formula, symmetry, method, result
Ti6GaC4, Cmcm, r2SCAN, "bare intraband plasma frequency ħω_p 3.15 eV; minimum principal-axis bare plasma energy ħω_p,min 2.35 eV; lowest plasmon frequency 20.79 eV; percentage of solar radiation absorbed by an opaque slab 50 %; visible light transmittance of a 10 nm film 25 %; hyperbolic spectral bandwidth Δ(ħω) 0.00 eV"
Mg2Ag9Zn, P4/mmm, r2SCAN, "bare intraband plasma frequency ħω_p 8.41 eV; minimum principal-axis bare plasma energy ħω_p,min 8.32 eV; lowest plasmon frequency 7.32 eV; plasmonic figure of merit −ε′/ε″ at 633 nm 9.0; percentage of solar radiation absorbed by an opaque slab 13 %; visible light transmittance of a 10 nm film 59 %"
ErCoGa5, P4/mmm, r2SCAN, "bare intraband plasma frequency ħω_p 4.83 eV; minimum principal-axis bare plasma energy ħω_p,min 3.70 eV; lowest plasmon frequency 14.99 eV; percentage of solar radiation absorbed by an opaque slab 41 %; visible light transmittance of a 10 nm film 16 %; hyperbolic spectral bandwidth Δ(ħω) 0.00 eV"
SrAgSn, Pnma, r2SCAN, "bare intraband plasma frequency ħω_p 3.31 eV; minimum principal-axis bare plasma energy ħω_p,min 2.53 eV; lowest plasmon frequency 11.38 eV; percentage of solar radiation absorbed by an opaque slab 51 %; visible light transmittance of a 10 nm film 24 %; hyperbolic spectral bandwidth Δ(ħω) 0.00 eV"
MgAgAuAl, F-43m, r2SCAN, bare intraband plasma frequency ħω_p 7.77 eV; lowest plasmon frequency 12.25 eV; plasmonic figure of merit −ε′/ε″ at 633 nm 0.02; percentage of solar radiation absorbed by an opaque slab 28 %; visible light transmittance of a 10 nm film 13 %; interband ε_2 averaged over 800–2500 nm 15
Sc2Pt3In2, C2/m, r2SCAN, "bare intraband plasma frequency ħω_p 3.52 eV; minimum principal-axis bare plasma energy ħω_p,min 2.24 eV; lowest plasmon frequency 12.20 eV; percentage of solar radiation absorbed by an opaque slab 44 %; visible light transmittance of a 10 nm film 24 %; hyperbolic spectral bandwidth Δ(ħω) 0.16 eV"
YPd4In3, P4/mmm, r2SCAN, bare intraband plasma frequency ħω_p 6.10 eV; lowest plasmon frequency 11.52 eV; plasmonic figure of merit −ε′/ε″ at 633 nm 0.25; percentage of solar radiation absorbed by an opaque slab 38 %; visible light transmittance of a 10 nm film 36 %; hyperbolic spectral bandwidth Δ(ħω) 0.00 eV
CaMg3Pd2, P6/mmm, r2SCAN, "bare intraband plasma frequency ħω_p 5.62 eV; minimum principal-axis bare plasma energy ħω_p,min 4.69 eV; lowest plasmon frequency 7.55 eV; plasmonic figure of merit −ε′/ε″ at 633 nm 2.1; percentage of solar radiation absorbed by an opaque slab 25 %; visible light transmittance of a 10 nm film 52 %"
InZrSe2, P-3m1, r²SCAN+rVV10, "bare intraband plasma frequency ħω_p 3.83 eV; minimum principal-axis bare plasma energy ħω_p,min 2.85 eV; lowest plasmon frequency 15.45 eV; percentage of solar radiation absorbed by an opaque slab 59 %; visible light transmittance of a 10 nm film 37 %; hyperbolic spectral bandwidth Δ(ħω) 0.00 eV"
Y3Pt4Al2, C2/m, r2SCAN, "bare intraband plasma frequency ħω_p 3.97 eV; minimum principal-axis bare plasma energy ħω_p,min 2.84 eV; lowest plasmon frequency 12.97 eV; plasmonic figure of merit −ε′/ε″ at 633 nm 0.38; percentage of solar radiation absorbed by an opaque slab 40 %; visible light transmittance of a 10 nm film 39 %"
La2Ir4Sb3As, P-4m2, r2SCAN, "bare intraband plasma frequency ħω_p 3.06 eV; minimum principal-axis bare plasma energy ħω_p,min 2.10 eV; lowest plasmon frequency 16.57 eV; percentage of solar radiation absorbed by an opaque slab 51 %; visible light transmittance of a 10 nm film 30 %; hyperbolic spectral bandwidth Δ(ħω) 0.00 eV"
CaIrGa6, P4/mmm, r2SCAN, "bare intraband plasma frequency ħω_p 5.48 eV; minimum principal-axis bare plasma energy ħω_p,min 4.83 eV; lowest plasmon frequency 14.40 eV; plasmonic figure of merit −ε′/ε″ at 633 nm 0.22; percentage of solar radiation absorbed by an opaque slab 36 %; visible light transmittance of a 10 nm film 26 %"
Y5CSe4, I4/mmm, r2SCAN, "bare intraband plasma frequency ħω_p 3.97 eV; minimum principal-axis bare plasma energy ħω_p,min 1.85 eV; lowest plasmon frequency 16.89 eV; percentage of solar radiation absorbed by an opaque slab 56 %; visible light transmittance of a 10 nm film 58 %; hyperbolic spectral bandwidth Δ(ħω) 0.58 eV"
ScCo5, F-43m, r2SCAN, bare intraband plasma frequency ħω_p 4.09 eV; lowest plasmon frequency 9.67 eV; plasmonic figure of merit −ε′/ε″ at 633 nm 0.33; percentage of solar radiation absorbed by an opaque slab 35 %; visible light transmittance of a 10 nm film 20 %; interband ε_2 averaged over 800–2500 nm 52
Ti2RhPd, P4/mmm, r2SCAN, "bare intraband plasma frequency ħω_p 4.79 eV; minimum principal-axis bare plasma energy ħω_p,min 4.73 eV; lowest plasmon frequency 11.47 eV; plasmonic figure of merit −ε′/ε″ at 633 nm 0.20; percentage of solar radiation absorbed by an opaque slab 39 %; visible light transmittance of a 10 nm film 26 %"
Ba2Pt3CuZn4, P-4m2, r2SCAN, "bare intraband plasma frequency ħω_p 3.92 eV; minimum principal-axis bare plasma energy ħω_p,min 2.96 eV; lowest plasmon frequency 10.05 eV; plasmonic figure of merit −ε′/ε″ at 633 nm 0.47; percentage of solar radiation absorbed by an opaque slab 39 %; visible light transmittance of a 10 nm film 33 %"
Y2MgN, P63/mmc, r2SCAN, "bare intraband plasma frequency ħω_p 2.64 eV; minimum principal-axis bare plasma energy ħω_p,min 0.61 eV; lowest plasmon frequency 12.09 eV; plasmonic figure of merit −ε′/ε″ at 633 nm 0.39; percentage of solar radiation absorbed by an opaque slab 41 %; visible light transmittance of a 10 nm film 42 %"
Ba2Ag4Zn3Al, P-4m2, r2SCAN, "bare intraband plasma frequency ħω_p 3.97 eV; minimum principal-axis bare plasma energy ħω_p,min 3.37 eV; lowest plasmon frequency 8.45 eV; plasmonic figure of merit −ε′/ε″ at 633 nm 0.77; percentage of solar radiation absorbed by an opaque slab 28 %; visible light transmittance of a 10 nm film 30 %"
CuNi3Se8, C2/m, r2SCAN, "bare intraband plasma frequency ħω_p 3.30 eV; minimum principal-axis bare plasma energy ħω_p,min 3.18 eV; lowest plasmon frequency 20.63 eV; plasmonic figure of merit −ε′/ε″ at 633 nm 0.38; percentage of solar radiation absorbed by an opaque slab 38 %; visible light transmittance of a 10 nm film 23 %"
Pd3Pt2Sb2, C2/m, r2SCAN, "bare intraband plasma frequency ħω_p 4.93 eV; minimum principal-axis bare plasma energy ħω_p,min 3.98 eV; lowest plasmon frequency 13.98 eV; plasmonic figure of merit −ε′/ε″ at 633 nm 0.23; percentage of solar radiation absorbed by an opaque slab 39 %; visible light transmittance of a 10 nm film 26 %"
Ta3IrAl2C, Fd-3m, r2SCAN, bare intraband plasma frequency ħω_p 2.60 eV; lowest plasmon frequency 20.57 eV; percentage of solar radiation absorbed by an opaque slab 43 %; visible light transmittance of a 10 nm film 24 %; interband ε_2 averaged over 800–2500 nm 43
Sr2Ni3AuSb4, P-4m2, r2SCAN, "bare intraband plasma frequency ħω_p 3.95 eV; minimum principal-axis bare plasma energy ħω_p,min 3.39 eV; lowest plasmon frequency 13.82 eV; plasmonic figure of merit −ε′/ε″ at 633 nm 0.09; percentage of solar radiation absorbed by an opaque slab 45 %; visible light transmittance of a 10 nm film 44 %"
Zr4AgAuN2, Amm2, r2SCAN, "bare intraband plasma frequency ħω_p 3.10 eV; minimum principal-axis bare plasma energy ħω_p,min 2.56 eV; lowest plasmon frequency 14.63 eV; plasmonic figure of merit −ε′/ε″ at 633 nm 0.14; percentage of solar radiation absorbed by an opaque slab 44 %; visible light transmittance of a 10 nm film 26 %"
La3Pd3Zn8, Immm, r2SCAN, "bare intraband plasma frequency ħω_p 3.59 eV; minimum principal-axis bare plasma energy ħω_p,min 3.05 eV; lowest plasmon frequency 12.32 eV; plasmonic figure of merit −ε′/ε″ at 633 nm 0.33; percentage of solar radiation absorbed by an opaque slab 35 %; visible light transmittance of a 10 nm film 27 %"
Cu2AuSn4, R-3m, r2SCAN, "bare intraband plasma frequency ħω_p 7.32 eV; minimum principal-axis bare plasma energy ħω_p,min 6.65 eV; lowest plasmon frequency 13.66 eV; plasmonic figure of merit −ε′/ε″ at 633 nm 0.85; percentage of solar radiation absorbed by an opaque slab 22 %; visible light transmittance of a 10 nm film 15 %"
Ni12SiSb3, P4/mmm, r2SCAN, "bare intraband plasma frequency ħω_p 3.20 eV; minimum principal-axis bare plasma energy ħω_p,min 2.72 eV; lowest plasmon frequency 17.47 eV; plasmonic figure of merit −ε′/ε″ at 633 nm 0.50; percentage of solar radiation absorbed by an opaque slab 39 %; visible light transmittance of a 10 nm film 26 %"
Ca2Pd4GeSi, P-3m1, r2SCAN, "bare intraband plasma frequency ħω_p 5.93 eV; minimum principal-axis bare plasma energy ħω_p,min 3.53 eV; lowest plasmon frequency 12.69 eV; plasmonic figure of merit −ε′/ε″ at 633 nm 1.3; percentage of solar radiation absorbed by an opaque slab 35 %; visible light transmittance of a 10 nm film 55 %"
TiAgAl2, P4/mmm, r2SCAN, "bare intraband plasma frequency ħω_p 4.57 eV; minimum principal-axis bare plasma energy ħω_p,min 4.19 eV; lowest plasmon frequency 16.36 eV; percentage of solar radiation absorbed by an opaque slab 48 %; visible light transmittance of a 10 nm film 27 %; hyperbolic spectral bandwidth Δ(ħω) 0.00 eV"
YCuAgAl, F-43m, r2SCAN, bare intraband plasma frequency ħω_p 4.97 eV; lowest plasmon frequency 13.25 eV; percentage of solar radiation absorbed by an opaque slab 44 %; visible light transmittance of a 10 nm film 25 %; interband ε_2 averaged over 800–2500 nm 22
Ba2SrCaPt, P4/mmm, r2SCAN, "bare intraband plasma frequency ħω_p 2.71 eV; minimum principal-axis bare plasma energy ħω_p,min 2.60 eV; lowest plasmon frequency 5.14 eV; plasmonic figure of merit −ε′/ε″ at 633 nm 0.68; percentage of solar radiation absorbed by an opaque slab 46 %; visible light transmittance of a 10 nm film 56 %"
CaAl2, P63/mmc, r2SCAN, "bare intraband plasma frequency ħω_p 2.53 eV; minimum principal-axis bare plasma energy ħω_p,min 1.84 eV; lowest plasmon frequency 12.82 eV; plasmonic figure of merit −ε′/ε″ at 633 nm 0.22; percentage of solar radiation absorbed by an opaque slab 42 %; visible light transmittance of a 10 nm film 17 %"
Zr4TiFe5, P4/mmm, r2SCAN, "bare intraband plasma frequency ħω_p 5.21 eV; minimum principal-axis bare plasma energy ħω_p,min 4.44 eV; lowest plasmon frequency 17.71 eV; percentage of solar radiation absorbed by an opaque slab 43 %; visible light transmittance of a 10 nm film 24 %; hyperbolic spectral bandwidth Δ(ħω) 0.00 eV"